[PBE0-D3(BJ)] the gas-phase reaction TiF4 → TiF3 + F: interatomic distance from titanium to the fluorine atom of the leaving ligand in the reactant = 1.741 Å, summed Wiberg-Mayer bond order to the departing ligand = 0.90, relaxed force constant of the cleaved bond, before cleavage = 475 N/m, q_Bader(leaving ligand) in the reactant = -0.62 e, electronic dissociation energy to unrelaxed fragments = 581 kJ/mol